{"formula": "AuLiP2", "sg": "Cm", "xc": "PBEsol", "minimum optical phonon frequency ω_min at the Γ point (imaginary modes negative) [cm⁻¹]": 92.45}
{"formula": "Al3VO4Cl4", "sg": "Fmm2", "xc": "rVV10", "minimum optical phonon frequency ω_min at the Γ point (imaginary modes negative) [cm⁻¹]": 109.3}
{"formula": "NaNbSe3", "sg": "R-3", "xc": "HSE06", "minimum optical phonon frequency ω_min at the Γ point (imaginary modes negative) [cm⁻¹]": 35.56}
{"formula": "AlLaSi", "sg": "P-6m2", "case": "in the unit cell of LaAlGe", "xc": "PBEsol", "minimum optical phonon frequency ω_min at the Γ point (imaginary modes negative) [cm⁻¹]": 103.9}